amorphous InGaZnO4, In atom (bonded to 6 O; 2.60 Å from the defect) at interstitial H (charge +1; as a hydroxyl; nearest metals Zn at 2.3 Å, Zn at 2.3 Å, Zn at 2.5 Å, In at 2.6 Å and Ga at 2.9 Å) by LAK on r²SCAN geometries (remark: such values missed their lab check, which had only other elements; a learned potential made the glass) => C_Q(¹¹⁵In) 235 MHz